First-principles data

## TiNb4C4 [I4/m]
r²SCAN results
lattice constant a: 7.019 Å
lattice constant c: 4.483 Å
density: 7.029 g/cm³
mean distance to the nearest neighbour: 2.094 Å
shortest distance between two atoms: 2.083 Å